DFT results

monoclinic Ba₂BiSb₂ (No. 12), neutral antimony vacancy, 25-atom cell / optB88-vdW / density of states within about 0.4 eV of the Fermi level: 0.291 states/eV per atom
orthorhombic TiTa₂NbAl₁₂ (No. 47), neutral antisite tantalum on the aluminum sublattice (site 2 of 6), 32-atom cell / DFT (PBEsol) / density of states within about 0.4 eV of the Fermi level: 0.305 states/eV per atom
Sn₂GeTeSe₅, two-dimensional (2D) nanosheet / DFT (PBEsol) / density of states within about 0.4 eV of the Fermi level: 0.238 states/eV per atom / energy of mixing from Sn2GeSe6 and Sn2GeTe6 as such sheets: 10.71 meV/atom
trigonal Ge₂SbGaTe₅ (No. 156), mercury-on-antimony substitution, 1 in 4 / rev-vdW-DF2 / density of states within about 0.4 eV of the Fermi level: 0.367 states/eV per atom
Pt6GeSi2 (P-6) / DFT (PBEsol) / density of states within about 0.4 eV of the Fermi level: 0.223 states/eV per atom
germanium, substitutional phosphorus atom, 1 in 32 / GFN1-xTB (tight binding) / density of states within about 0.4 eV of the Fermi level: 0.128 states/eV per atom
S-phase MgCuAl₂, neutral aluminum self-interstitial, 32-atom cell / DFT (r2SCAN) / density of states within about 0.4 eV of the Fermi level: 0.239 states/eV per atom
monoclinic Fe₃CoPt₅Ni₃ (No. 10) / DFT (PBE) / density of states within about 0.4 eV of the Fermi level: 0.842 states/eV per atom / spin polarisation near the Fermi level: -44.95 % / largest spin moment on one atom: 3.180 μB
Ta2NbWC4 (P3m1), Bi substituting for Ta (site 2 of 2), 1 in 8 / SCAN / density of states within about 0.4 eV of the Fermi level: 0.252 states/eV per atom
orthorhombic Hf₂NbTaTiC₅ (No. 44) / DFT (PBEsol) / density of states within about 0.4 eV of the Fermi level: 0.264 states/eV per atom / energy of mixing from Hf2NbTi2C5 and Hf2NbTa2C5 in the Imm2 structure: -18.75 meV/atom
tetragonal CaZrPt₆ (No. 123) / DFT (PBE) (remark: doubtful) / density of states within about 0.4 eV of the Fermi level: 0.635 states/eV per atom
tetragonal YTi₂Ga₄ (No. 139), silicon-on-gallium substitution, 6.25% Si / vdW-DF-C09 / density of states within about 0.4 eV of the Fermi level: 0.763 states/eV per atom
tetragonal Co₃Pt₂Cu₃ (No. 115) / DFT (r2SCAN) / density of states within about 0.4 eV of the Fermi level: 0.722 states/eV per atom / spin polarisation near the Fermi level: -69.78 % / largest spin moment on one atom: 2.159 μB
cubic Co₃NiSi₈ (No. 221), silver-on-nickel substitution, 1 in 4 / DFT (PBEsol) / density of states within about 0.4 eV of the Fermi level: 0.281 states/eV per atom
monoclinic Ta₂Nb₂C₃ (No. 8) / WC / density of states within about 0.4 eV of the Fermi level: 0.355 states/eV per atom
trigonal NbMoCN (No. 156), neutral nitrogen vacancy, 36-atom cell / DFT (PBE) / density of states within about 0.4 eV of the Fermi level: 0.402 states/eV per atom
monoclinic TiPtSe₂Te₂ (No. 6) / rev-vdW-DF2 / density of states within about 0.4 eV of the Fermi level: 0.346 states/eV per atom
tetragonal TiWAl₆ (No. 123), scandium-on-titanium substitution, 1 in 4 / DFT (r2SCAN) / density of states within about 0.4 eV of the Fermi level: 0.287 states/eV per atom
2H-niobium diselenide, neutral selenium vacancy, 24-atom cell / r2SCAN+D3(BJ) (remark: doubtful) / density of states within about 0.4 eV of the Fermi level: 0.497 states/eV per atom
cubic RuRh₃ (No. 221) / DFT (r2SCAN) / density of states within about 0.4 eV of the Fermi level: 1.211 states/eV per atom / shear modulus (Hill average): 180.6 GPa / Young's modulus (Hill average): 450.4 GPa / energy of mixing from Ru and Rh in the Fm-3m structure: 9.599 meV/atom / Poisson's ratio (Hill average): 0.247 / longitudinal speed of sound in a polycrystal: 6.569 km/s
tetragonal ZrSnTe (No. 129) / DFT (PBE) / density of states within about 0.4 eV of the Fermi level: 0.284 states/eV per atom
trigonal TaGeSi (No. 153), vanadium-on-tantalum substitution, 1 in 9 / LAK / density of states within about 0.4 eV of the Fermi level: 0.308 states/eV per atom
trigonal Hf₁₀CuSn₇ (No. 162) / DFT (PBE) / density of states within about 0.4 eV of the Fermi level: 0.602 states/eV per atom
Ti₂InN MAX phase / DFT-LDA / density of states within about 0.4 eV of the Fermi level: 0.520 states/eV per atom